Simulation summary

CsMnBr3 (P63/mmc)
functional: LDA+U
remark: not the ground state
computed band gap E_g: 2.74 eV

orthorhombic Pt₂Ag₅Au₅ (Pmmm), 1 + 1 superlattice
functional: vdW-DF3-opt1
computed band gap E_g: 0.00 eV